r2SCAN+rVV10//rev-vdW-DF2 run on the reaction Co(tmeda)Cl2* → Co(tmeda)Cl* + Cl* on Co(0001), tmeda: tetramethylethylenediamine (remark: this method puts whole depositions too far uphill; a bond is so stretched that an adsorbate may be little more than its pieces; a pose with a barely broken bond is lower) finished: reaction energy (each species adsorbed separately) = 0.14 eV
r2SCAN+rVV10 run on α-AlF3(01-12), five-coordinated site, ligand transfer F* + SiCl4 → Cl* + SiFCl3, which hands Cl to a top Al atom (originally bonded to 5 F; already with 1 Cl in place of as many F), cell area 1.92 nm² (remark: not checked against measurements; other bonds change too) finished: reaction energy (from the separated reactants to the adsorbed products, before desorption) = -0.33 eV
RPBE//rev-vdW-DF2 run on splitting of chemisorbed CH2CCHC(CH2)O into adsorbed CH2C(O)CHCCH and a hydrogen adatom on Al-terminated NiAl(100) (remark: not checked against measurements) finished: reaction energy (each species adsorbed separately) = -0.24 eV
RPBE//rev-vdW-DF2 run on Al(N(CH3)2)F2* decomposition to Al(N(CH3)2)F* + F* over the Al/Ru-terminated (110) surface of RuAl (remark: this method puts whole depositions too far uphill) finished: reaction energy (each species adsorbed separately) = 0.62 eV
rev-vdW-DF2 run on the reaction AlClI* → AlI* + Cl* on Al/Cu-terminated η2-CuAl(001) (axes b < c < a) (remark: this method puts whole depositions too far uphill) finished: reaction energy (each species adsorbed separately) = -0.05 eV
HSE06-D3(BJ)//r2SCAN+rVV10 run on hydroxylated wurtzite ZnO(0001), with 5.6 bridging OH per nm², etch step *Zn + *OH + HF(g) + H2O(g) → *Zn-F + H2O(g) + H2O(g) (HF turning OH into H2O, with H2O as the proton's relay), 1.08 nm² cell (remark: not checked against measurements; the polar slab has an unscreened field) finished: reaction energy (from the separated reactants to the separated products, at the best site found) = -0.48 eV
optB88-vdW//rev-vdW-DF2 run on the reaction Al(CH3CH(CH2)CH3)* + H* → Al* + CH3CH(CH3)CH3* on Al/Cu-terminated θ-CuAl2(101) (remark: this method puts whole depositions too far uphill) finished: reaction energy (each species adsorbed separately) = -0.19 eV
PBE0-D3(BJ) on r2SCAN+rVV10 geometries run on hydrogenated amorphous SiC with 42 atomic percent hydrogen (simulated as Si40C44H60), reaction Si-CH3 + HBr → Si-Br + CH4 of one molecule with one Si-CH3 bond, single typical site, bond length 1.86 Å, first shell of target Si: 4 C, of leaving C: 3 H and 1 Si, angles to the bond at C: 107°, 113°, 114° (remark: the same calculation in r2SCAN+rVV10 missed its lab check on reaction energies; the glass is a bond-switching model) finished: reaction energy (from the free gas and the empty glass, with the by-product removed to the gas, negative if favourable) = -1.22 eV
r2SCAN+rVV10//rev-vdW-DF2 run on formation of adsorbed Cp and SiI3 from adsorbed cyclo[CH(SiI3)CHCHCHCH] on silicon-terminated hexagonal MoSi2(10-11) (remark: not checked against measurements; the surface itself rearranges; an adsorbate has partly split) finished: reaction energy (each species adsorbed separately) = -0.39 eV
rev-vdW-DF2 run on reaction Al(N(CH3)2)3* + ZrCp2Cl2* → Al(N(CH3)2)3Cl* + ZrCp2Cl* on Al-terminated D023-ZrAl3(110) (remark: this method puts whole depositions too far uphill) finished: reaction energy (each species adsorbed separately) = -0.14 eV
r2SCAN+rVV10 run on otherwise clean Ge(001)-2×1, reaction I* + H* → HI(g) (recombinative desorption) at neighbouring atoms of two dimers in one row (Ge-I and Sn-H), 2.56 nm² cell (remark: not checked against measurements) finished: reaction energy (to the separated products) = 1.70 eV
HSE06-D3(BJ)//r2SCAN+rVV10 with a CCSD(T) cluster correction run on otherwise H-passivated Ge(001)-2×1 surface, reaction SiH3* + H* → SiH2* + H2(g) (elimination from an adsorbed fragment; the group's H leaves with the other site's H) at neighbouring atoms of two dimers in one row (Ge-SiH3 and Ge-H), surface supercell of 2.56 nm² (remark: not checked against measurements) finished: reaction energy (to the separated products) = 1.17 eV, reaction energy (to the adsorbed products, before desorption) = 1.10 eV, desorption energy of the gaseous product = 0.07 eV
HSE06-D3(BJ)//r2SCAN+rVV10 run on fluorinated (110) face of rutile-phase SnO2 carrying 9.3 fluorine atoms per square nanometer, ligand transfer F* + Hacac → acac* + HF, which hands acac to a top Sn atom (originally bonded to 5 O and 1 F), cell area 1.29 nm² (remark: not checked against measurements; its electronic state is in doubt; sensitive to the slab's thickness; the product has a lower form) finished: reaction energy (from the separated reactants to the separated products) = 0.62 eV
optB88-vdW//rev-vdW-DF2 run on H abstraction from N2H4* forming NH2NH* and H* on Rh(211) functionalized with 1.7 acac per nm², 1.78 nm² cell, acac: acetylacetonate (remark: not checked against measurements) finished: reaction energy (each species adsorbed separately) = -0.11 eV
rev-vdW-DF2 run on the reaction cyclo[C(O)CCH2CH2CHCCH2CH2]* + O* → cyclo[C(O)CCHCH2CHCCH2CH2]* + OH* on Pt(111) (remark: not checked against measurements) finished: reaction energy (each species adsorbed separately) = -0.48 eV
HSE06-D3(BJ)//r2SCAN+rVV10 with a ωB97M-V cluster correction run on (0001)-oriented β-Si3N4 covered by NH2 and NH species at respective areal densities of 6.0 and 6.0 per nm², etch step (*N)GeF3 + HF(g) → *NH + GeF4(g) (HF breaking the last Ge-N back bond; once the site has reacted with 2 HF; Ge in place of the reacting Si atom; the site also has a dative bond to *NH; the site also has a dative bond to *NH2), in-plane cell area of 1.50 nm² (remark: not checked against measurements; other bonds change too; the by-product is still bonded; the reference surface relaxed to a lower form) finished: reaction energy (from the separated reactants to the adsorbed products, before desorption) = -0.86 eV, desorption energy of the gaseous product = 1.47 eV